Computed values

CaGe2O5 (P-1), Cr substituting for Ca, 1 in 4 by r2SCAN+rVV10 -> total magnetic moment per cell 4 μ_B, maximum atom-resolved spin moment 3.301 μ_B